Simulation summary

an O dangling bond (backed by three Hf) with Cl in place of the O near the interface of amorphous HfO2 on monolayer WS2 (1.9 Å into the amorphous HfO2 from interface 1) was studied in r²SCAN+rVV10 (remark: one site in one model; shallow levels aren't counted), where its lowest-energy charge state throughout the monolayer WS2 gap equals 0.00 e.